First-principles data

[r²SCAN] B4 W1(10-12) (P63/mmc): surface energy = 3.4 J/m2
[r2SCAN+rVV10] Mg1 Mo3 S4(0 1 0) (P-1): surface energy = 0.6 J/m2
[r2SCAN+rVV10] B2 Mo2 Zn3(0 1 0) (Cmmm), alternative termination: surface energy = 1.5 J/m2
[PBE] Au3 Ba1 Ge3 Y2(0001) (P-3m1): surface energy = 0.6 J/m2
[r²SCAN] LaLuO3 (R3c), (11-26) surface: surface energy = 1.4 J/m2
[r2SCAN+rVV10] P2 Th1(0 0 1) (P21/m): surface energy = 1.0 J/m2
[r²SCAN] ThCr2Si2-type BaCo2As2(0 0 1), different surface termination, without spin polarization: surface energy = 0.9 J/m2
[r²SCAN] Ba5 H2 Pd3(0 1 0) (C2/m): surface energy = 0.4 J/m2